{"formula": "SiH3 on nickel-terminated δ-Ni2Si(100) (axes b < a < c) with a pre-existing CH3 coverage of 7.6 per nm²", "case": "in-plane cell area 1.05 nm²", "xc": "rev-vdW-DF2", "remark": "the search may have missed a lower arrangement of the layer", "shortest bond from adsorbate Si to surface Ni [Å]": 2.24, "shortest bond from adsorbate Si to surface Si [Å]": 2.91, "shortest bond from adsorbate H to surface Ni [Å]": 1.55, "longest Si-H bond length within the adsorbate [Å]": 1.71}